monoclinic Hf0.5Zr0.5O2, space group P21/c, with Sc on 9.38% and P on 9.38% of cation sites, 0 GPa, Hf13Zr13Sc3P3O64 quasirandom supercell, single configuration / HSE06 (remark: not checked against measurements) / mean optical permittivity: 4.13